Simulation summary

CaPdSi2 [Cmcm] by DFT-r2SCAN → width of hyperbolic range 0.00 eV, mean interband ε2 from 800 to 2500 nm 21
Zr2AgC [R-3m] by DFT-r2SCAN → width of hyperbolic range 0.00 eV, mean interband ε2 from 800 to 2500 nm 34
La2Ga3Ge [Pmm2] by DFT-r2SCAN → width of hyperbolic range 0.00 eV, mean interband ε2 from 800 to 2500 nm 18
MgHfZr2 [R3m] by DFT-r2SCAN → width of hyperbolic range 0.00 eV, mean interband ε2 from 800 to 2500 nm 46
LaRuSb2 [P4/nmm] by r²SCAN+rVV10 → width of hyperbolic range 0.00 eV, mean interband ε2 from 800 to 2500 nm 36
Zr4C2BiAs [P-6m2] by DFT-r2SCAN → width of hyperbolic range 0.00 eV, mean interband ε2 from 800 to 2500 nm 39
Zr5Ag [P4/mmm] by DFT-r2SCAN → width of hyperbolic range 0.00 eV, mean interband ε2 from 800 to 2500 nm 48
PdTeI [P4_2/mmc] by r²SCAN+rVV10 → width of hyperbolic range 1.01 eV, mean interband ε2 from 800 to 2500 nm 6.3
Mg2NiGa2 [C2/m] by DFT-r2SCAN → width of hyperbolic range 0.00 eV, mean interband ε2 from 800 to 2500 nm 34
BaCuSn4 [Cmcm] by DFT-r2SCAN → width of hyperbolic range 0.00 eV, mean interband ε2 from 800 to 2500 nm 62
NaTiSe2 [R-3m] by DFT-r2SCAN → width of hyperbolic range 0.44 eV, mean interband ε2 from 800 to 2500 nm 4.8
Ti4CrPd3 [P4/mmm] by DFT-r2SCAN → width of hyperbolic range 0.00 eV, mean interband ε2 from 800 to 2500 nm 50
Sc2AgZn3 [Pmm2] by DFT-r2SCAN → width of hyperbolic range 0.00 eV, mean interband ε2 from 800 to 2500 nm 35
CaCu10In [Pmmm] by DFT-r2SCAN → width of hyperbolic range 0.00 eV, mean interband ε2 from 800 to 2500 nm 42
La3Ni2Zn2 [C2/m] by DFT-r2SCAN → width of hyperbolic range 0.00 eV, mean interband ε2 from 800 to 2500 nm 41
Pt6AuB3 [P1] by DFT-r2SCAN → width of hyperbolic range 0.00 eV, mean interband ε2 from 800 to 2500 nm 47
InSn2 [I4/mmm] by DFT-r2SCAN → width of hyperbolic range 0.00 eV, mean interband ε2 from 800 to 2500 nm 61
Mg8Rh2In [C2/m] by DFT-r2SCAN → width of hyperbolic range 0.00 eV, mean interband ε2 from 800 to 2500 nm 48
Ca3Al8 [Immm] by DFT-r2SCAN → width of hyperbolic range 0.04 eV, mean interband ε2 from 800 to 2500 nm 22
LaFe3Si2 [P6_3/mmc] by DFT-r2SCAN → width of hyperbolic range 0.00 eV, mean interband ε2 from 800 to 2500 nm 32
CaSc2Au4In [R-3m] by DFT-r2SCAN → width of hyperbolic range 0.00 eV, mean interband ε2 from 800 to 2500 nm 52
Y2Pt5Cu2Ga [P4/mbm] by DFT-r2SCAN → width of hyperbolic range 0.00 eV, mean interband ε2 from 800 to 2500 nm 53
Y2MnPdC [P4/mmm] by DFT-r2SCAN → width of hyperbolic range 0.00 eV, mean interband ε2 from 800 to 2500 nm 26
La2ScMg6 [P6/mmm] by DFT-r2SCAN → width of hyperbolic range 0.00 eV, mean interband ε2 from 800 to 2500 nm 47
CaIr3Si2 [P6/mmm] by DFT-r2SCAN → width of hyperbolic range 0.00 eV, mean interband ε2 from 800 to 2500 nm 21
Li4AgAl [Immm] by DFT-r2SCAN → width of hyperbolic range 0.00 eV, mean interband ε2 from 800 to 2500 nm 37
Sr3Cu9Ga2 [Immm] by DFT-r2SCAN → width of hyperbolic range 0.00 eV, mean interband ε2 from 800 to 2500 nm 34
Sr2AgIn8 [P4/mmm] by DFT-r2SCAN → width of hyperbolic range 0.00 eV, mean interband ε2 from 800 to 2500 nm 59
CaPt3Al6 [P21/m] by DFT-r2SCAN → width of hyperbolic range 0.00 eV, mean interband ε2 from 800 to 2500 nm 30
RhAg2Zn3 [Cmmm] by DFT-r2SCAN → width of hyperbolic range 0.00 eV, mean interband ε2 from 800 to 2500 nm 31
Mg2VRh3 [P4/mmm] by DFT-r2SCAN → width of hyperbolic range 0.00 eV, mean interband ε2 from 800 to 2500 nm 45
Mg2Ir2In [Immm] by DFT-r2SCAN → width of hyperbolic range 0.00 eV, mean interband ε2 from 800 to 2500 nm 22